## Au5Cu4Ge (P4/mmm), (110) surface, 6.6 Å film
PBEsol results
remark: doubtful
DOS near EF (about ±0.2 eV): 0.383 states/eV per atom